Simulation summary

wurtzite-type AlN with magnesium substituted on 12.5% and zirconium on 12.5% of the cation sites, stress-free, one quasi-random Al36Mg6Zr6N48 cell, uniform polarization reversal through the layered hexagonal structure / r2SCAN+rVV10 (remark: not checked against measurements) / transition-state energy for polarization switching, relative to the initial polar state 121.2 meV per formula unit / E$_{reversed}$ − E$_{initial}$ (dopants fixed in place) -6.3 meV per formula unit / half the switched polarization along c 117.6 μC/cm²
Au$_{3}$Zr [Pmmn, No. 59], averaged over orientations, single crystal with fully diffuse surfaces, with the a axis shorter than b / RPBE + a Boltzmann size-effect model (remark: not checked against measurements; its bulk resistivity comes from a calculation that missed its lab check) / resistivity of a 5 nm wide square wire at 295 K 66.3 micro-ohm cm / resistivity of a 10 nm wide square wire at 295 K 49.7 micro-ohm cm / resistivity of a 20 nm wide square wire at 295 K 41.7 micro-ohm cm / resistivity of a 50 nm wide square wire at 295 K 37.1 micro-ohm cm
elementary step *RuCl4 + *SiH3 → *RuCl3 + *SiH3Cl on the Ru–Si-terminated RuSi(110) surface (CsCl structure) / RPBE//rev-vdW-DF2 (remark: the saddle is only one stage's, and another may be higher; DFT didn't follow the whole path) / activation barrier from reactants adsorbed at infinite separation 0.40 eV
(001)-oriented monoclinic HfO$_{2}$ between (001)-oriented Ti$_{3}$AlC electrodes, added O atom (bonded to 6 Ti at 2.02 to 2.11 Å; 2.1 Å into the electrode from the electrode's outer plane) at O on C's site (2.1 Å into the electrode from the electrode's outer plane) in a stack / r2SCAN ΔSCF (remark: atoms' shifts narrowly missed their lab check; one small model of the interface; the stack's own moments are left out) / O 1s BE (vs. E$_{F}$, calibrated to one measured line) 532.42 eV
CH2CNC adsorbed on the Ru(0001) surface / RPBE//rev-vdW-DF2 (remark: the same calculation in rev-vdW-DF2 missed its lab check) / energy of formation from CH$_{4}$(g), NH$_{3}$(g) and H$_{2}$(g) 5.18 eV
TiN [Fm-3m], in shear on (111) along [-1-12], other stresses relaxed / r²SCAN (remark: past the first instability in r2SCAN) / deformation energy (17.5% strain in shear) 168.6 meV/atom / deformation energy (21% strain in shear) 229.3 meV/atom / deformation energy (24.5% strain in shear) 291.4 meV/atom / deformation energy (28% strain in shear) 352.5 meV/atom
clean Mo(110), surface Mo atom (bonded to 10 Mo, and to N and Si of the adsorbate; 0.1 Å above the adsorbate-free surface's top heavy atom) beside intact adsorbed SiH3(NiPr2), coverage 0.89 per nm² / PBEsol ΔSCF on r2SCAN+rVV10 geometries (remark: its lab check passed, but had no case like this; at best metastable, as a reacted form is lower) / Mo 3d5/2 BE (vs. E$_{F}$, one-point calibration to experiment) 227.83 eV / Mo 3d5/2 binding energy shift relative to the substrate peak -0.07 eV
2H-moly disulfide [P6$_{3}$/mmc, No. 194], Ag$_{Mo}$ / DD-RSH-CAM (remark: this charge state isn't settled) / shortest Ag–S bond length, q = -5 2.53 Å / distance of the Ag atom from the lattice site, charge -5 0.23 Å
4H-carborundum, Si$_{i}$, net spin 1 μB at charge -1 and 0 μB at charge -2 / HISS (remark: one charge is never the lowest (negative U); such barriers missed their lab check, and real ones can be far lower) / classical electron-capture energy barrier from the crossing of the configuration-coordinate curves, initial charge -1 0.01 eV / Marcus barrier for conduction-band electron capture by the -1 charge state 0.01 eV
gallium(III) antimonide [F$\bar{4}$3m, No. 216], glide on (111) with slip vector 1/6[11$\bar{2}$], in the glide set, under 2% compressive biaxial strain in the plane / PBEsol on r2SCAN geometries (remark: not checked against measurements) / unstable stacking-fault energy, relaxed only along the normal 1114 mJ/m² / generalised stacking fault energy at complete slip, with relaxation restricted to the normal direction 42.9 mJ/m²
clean Cu(111), reaction MoCl5 → MoCl4* + Cl* at a full inhibitor layer of acetic acid (bound by AcOH → C2H3O2* + ½ H2; 6.7 per nm²), less one molecule per cell,, 1.48 nm² cell, gas at 10 Pa / transition-state theory on r2SCAN+rVV10 (remark: not checked against measurements; from a constrained structure, not a true saddle; the inhibitors move aside, over an unknown barrier; the top may be a constrained point on the way into the layer; with estimated vibrations) / log10 of the reverse rate constant in s⁻¹ at 400 °C 2.7
BuSH adsorbed on Si(100)-(2×1), with one OH and one H on each dimer, and every OH on the same side of the row, coverage 0.85 per nm², intact / r2SCAN+rVV10 / surface deformation energy 0.10 eV / molecular deformation energy on adsorption 0.04 eV / ΔE$_{int}$ of the deformed adsorbate and slab -0.80 eV / nonlocal dispersion contribution to the adsorption energy -0.31 eV
two-atom system of uncharged Ar and I in free space, lowest electronic state found, the interaction energy over the bare nuclei's repulsion / scalar-relativistic r2SCAN (remark: not checked against measurements) / Coulomb screening function at an internuclear distance of 2 Å 0.000806 / Coulomb screening function at an internuclear distance of 2.2 Å 0.000448 / Coulomb screening function at an internuclear distance of 2.4 Å 0.000239 / Coulomb screening function at an internuclear distance of 2.6 Å 0.000121 / Coulomb screening function at an internuclear distance of 2.8 Å 5.6e-05 / Coulomb screening function at an internuclear distance of 3 Å 2.2e-05
amorphous InGaZnO$_{4}$ (a-InGaZnO$_{4}$), O atom (bonded to 2 Ga and 1 Zn; 3.29 Å from the defect) at an O vacancy holding one H (charge -1; as H on metal; the missing O was bonded to 1 Ga and 2 Zn; nearest metals Zn at 1.9 Å, Ga at 2.0 Å, Zn at 2.1 Å, Ga at 2.6 Å and Zn at 2.9 Å) / r²SCAN (remark: such values missed their lab check; a learned potential made the glass; metals trap two of the electrons, and in HSE06 such forms are almost never as stable as charge +1; includes a lasting rearrangement of the glass) / ¹⁷O NMR quadrupolar coupling parameter C_Q 4.95 MHz / asymmetry η$_{Q}$ of the quadrupole coupling tensor 0.89
fluorinated (010)-oriented beta-phase Ga$_{2}$O$_{3}$, fluorine areal density 11.6×10¹⁴ cm⁻², ligand transfer F* + Al(CH3)3 → CH3* + AlF(CH3)2, which hands CH3 to a top Ga atom (originally bonded to 3 F and 2 O), 1.37 nm² cell / ωB97M-V//r2SCAN+rVV10 (remark: r2SCAN+rVV10 missed its lab check on barriers; a ligand has nearly transferred in the adsorbed state; the saddle may be that of another motion; the surface is metastable, as it has a lower form) / activation barrier relative to the adsorbed state 0.18 eV
clean W(110), reaction HfCp2Me2 → Hf(C5H5)2Me* + Me* (HfCp2Me2 = bis(cyclopentadienyl)dimethylhafnium) at a full inhibitor layer of trimethoxy(propyl)silane (bound by Si(nPr)(OMe)3 → SiC5H13O2* + CH2O* + ½ H2; 2.0 per nm²), less one molecule per cell,, 1.48 nm² cell, gas at 10 Pa / transition-state theory on optB88-vdW//r2SCAN+rVV10 (remark: not checked against measurements; from a constrained structure, not a true saddle; the reference layer relaxed to a lower form; the true top may be higher; with estimated vibrations) / Arrhenius activation energy referenced to the adsorbed state at 250 °C 1.29 eV / base-10 logarithm of the unimolecular rate constant from the adsorbed state in s⁻¹ at 250 °C 0.7 / log10 of the reverse rate constant in s⁻¹ at 250 °C 9.3 / log10 of the forward rate per site in s⁻¹ at 250 °C, ignoring the reverse reaction 0.5
reaction C$_{3}$F$_{3}$(g) + e⁻ → CF$_{2}$C⁺(g) + CF(g) + 2e⁻, parent molecule: trifluoropropargyl radical / B2GP-PLYP-D3(BJ)//ωB97X-D3(BJ) (remark: not checked against measurements) / thermochemical threshold E$_{th}$(0 K) 16.08 eV
Ru atom inserted into amorphous Ga$_{2}$O$_{3}$, mean over cells' lowest sites / r2SCAN+rVV10 on r2SCAN geometries (remark: not checked against measurements; a learned potential made the glass; charge or spin leaves the guest in some cells; an electronic state is unsure; a charge between them is left out, as it didn't stay on the guest; inside a band) / (+/-) thermodynamic transition level above the valence band edge 2.65 eV
the reaction Al(CH3)3Br* → Al(CH3)3* + Br* on Al-terminated γ-TiAl(110) / RPBE//rev-vdW-DF2 (remark: only an estimate, as no saddle converged) / activation energy from the adsorbed reactant 0.39 eV
amorphous SiO$_{2}$ with 4.1×10¹⁴ OH/cm², reaction [C8H11O2Si]* + Ru(tmm)(CO)3 → [C8H11O2Si]Ru(tmm)(CO)2* + CO (Ru(tmm)(CO)3 = tricarbonyl(trimethylenemethane)ruthenium) at a full inhibitor layer of trimethoxy(phenyl)silane (bound by SiPh(OMe)3 + H* → SiC8H11O2* + CH4O; 2.1 per nm²), 1.45 nm² cell / ωB97M-V//r2SCAN+rVV10 (remark: not checked against measurements; an unconfirmed saddle; one patch of a glass that a learned potential made; the slab has a lower form) / energy of the transition state with respect to the separated reactants 0.94 eV / activation energy from the adsorbed state 1.67 eV
monoclinic hafnium(IV) oxide, V$_{O}$–Al$_{Hf}$ pair, charge +2, spin 1/2, on the O site with 3 Hf at a mean 2.08 Å, about C1 symmetry, nucleus: Hf with 7 O at 2.03 to 2.25 Å, 4.69 Å from the atom with the most spin / r2SCAN on HSE06 geometries / atomic spin population (Voronoi partitioning) 0.002 electrons
sublimation Ta2(NEt2)4Cl6(s) → Ta2(NEt2)4Cl6(g), molecular crystal, space group P-1, 2 formula units per primitive cell / r2SCAN+rVV10//rev-vdW-DF2 (remark: the same calculation in rev-vdW-DF2 missed its lab check on differences between like compounds) / static sublimation energy without vibrational contributions 184.3 kJ/mol / ΔH$_{sub}$(298 K) estimated as ΔE$_{static}$ − 2RT 179.3 kJ/mol
the (32-52) twin boundary in hcp Zr / r²SCAN (remark: not checked against measurements; r2SCAN puts another bulk phase lower; a lower structure may exist; the work of separation may be too high; may not be converged; may depend on the cell's size) / work of separation 3.05 J m⁻²
two-atom system of uncharged Cd and Ta in free space, lowest electronic state found, relative to the separate atoms / scalar-relativistic MP2 (remark: not checked against measurements) / E$_{int}$ at R = 0.45 Å 5413.5 eV / E$_{int}$ at R = 0.9 Å 413.3 eV / E$_{int}$ at R = 1 Å 255.6 eV
breakup of the free negative ion P(NH$_{2}$)⁻ into separated P and NH$_{2}$⁻ fragments / ωB97M-V//ωB97X-D3(BJ) (remark: not checked against measurements) / D(0 K) 3.14 eV
slab of Si$_{0.5}$Ge$_{0.5}$(100)-(2×1) with one Cl at each end of every surface dimer, recoil ejection of SiCl from the surface, kick along the outward normal to the group SiCl as a whole, which has 3 Si-Ge bonds to the surface and whose Si lies 2.03 Å below the highest atom, 1.22 nm² cell at 0 K, one trajectory after a recoil of 7.69 eV / r2SCAN molecular dynamics / F$_{restoring}$ on SiCl at t = 12.38 fs 3.45 eV/Å / F$_{restoring}$ on SiCl at t = 24.25 fs 4.25 eV/Å / F$_{restoring}$ on SiCl at t = 37.85 fs 2.28 eV/Å / F$_{restoring}$ on SiCl at t = 54.86 fs 0.99 eV/Å / F$_{restoring}$ on SiCl at t = 74.87 fs 0.76 eV/Å / F$_{restoring}$ on SiCl at t = 98.87 fs 0.66 eV/Å
Si(CH$_{3}$)$_{3}$(N(C(CH$_{3}$)(NCH$_{3}$))(CH$_{3}$))–Ir(111) adsorption system / r2SCAN+rVV10//rev-vdW-DF2 (remark: the same calculation in rev-vdW-DF2 missed its lab check) / adsorption energy E$_{ads}$ (negative = bound) -2.45 eV / formation energy (gas-phase reference states: CH$_{4}$, NH$_{3}$, SiH$_{4}$, H$_{2}$) 3.14 eV
amorphous 3:2:1 indium-gallium-zinc oxide, O atom (bonded to 3 In and 1 Zn; 2.67 Å from the defect) at an O vacancy holding one H (charge +1; as H on metal; the missing O was bonded to 3 In and 1 Ga; nearest metals In at 1.9 Å, In at 2.2 Å, In at 2.6 Å, Ga at 2.7 Å and In at 3.8 Å) / LAK on r2SCAN geometries (remark: such values missed their lab check; a learned potential made the glass) / ¹⁷O NMR quadrupolar coupling parameter C_Q 2.96 MHz
CH$_{2}$CN(CH$_{2}$)CH$_{2}$(ads) → CH$_{2}$CNCH$_{2}$(ads) + CH$_{2}$(ads) on NiSi$_{2}$(111) with Si termination / rev-vdW-DF2 (remark: not checked against measurements) / reaction energy relative to isolated adsorbed species, without coadsorbate interactions 0.61 eV
clean RuAl(110) slab, surface Al atom (bonded to 6 Ru and 4 Al, and to W of the adsorbate; 0.1 Å below the adsorbate-free surface's top heavy atom) beside reacted W(CO)6 (split into C4O4W (on Al and Ru) and 2 × CO (on Ru)), coverage 1.00 per nm² / r2SCAN on r2SCAN+rVV10 geometries (remark: other products may be lower) / Al Bader charge (ground state) 1.82 e / QTAIM charge of Al in the presence of the core hole, including the hole's charge 0.33 e
theta-aluminum(III) oxide, Cl$_{i}$, in the lowest form on its migration path / HSE (remark: not checked against measurements) / lowest eigenvalue of the elastic dipole tensor in charge state -1, with the Fermi level at the VBM (positive for lattice expansion) 3.2 eV / intermediate principal value of the elastic dipole tensor (positive = expansive) for charge state -1, Fermi level at the VBM 28.6 eV / largest principal value of the elastic dipole tensor in charge state -1 with the Fermi level at the VBM (positive for lattice expansion) 40.0 eV
amorphous Ta$_{2}$O$_{5}$ with 4.7×10¹⁴ OH/cm², reaction BuPO3H2 → O2P(OH)Bu* + H* (by O-H scission; BuPO3H2 = butylphosphonic acid), 1.27 nm² cell, gas at 10 Pa / transition-state theory on r2SCAN+rVV10 (remark: this method missed its lab check on sticking probabilities; one patch of a glass that a learned potential made; the slab has a lower form; with estimated vibrations) / log10 of the first-order pre-exponential factor for reaction of the adsorbed species in s⁻¹ at 250 °C 13.6 / base-10 logarithm of the unimolecular rate constant from the adsorbed state in s⁻¹ at 250 °C 10.9